First-principles data

Formula & Symmetry & System & Functional & Remark & Result \\
\hline
rubidium aluminum molybdate (0001) surface & P-3m1 & against: CdTe & band alignment (HSE06, as a correction to r2SCAN+rVV10) & - & HSE06 conduction band offset relative to CdTe for the most stable surface 2.39 eV; VBO for holes coming from CdTe (HSE06, most stable face) 1.45 eV; lower of the HSE06 electron and hole injection barriers from CdTe 1.45 eV \\
perovskite erbium chromite (1 2 1) surface & - & - & band alignment (HSE06, as a correction to r2SCAN+U+rVV10) & about 0.4 eV more on a face of like energy; 4f levels left out & HSE06 conduction band offset relative to CdTe for the most stable surface 1.76 eV \\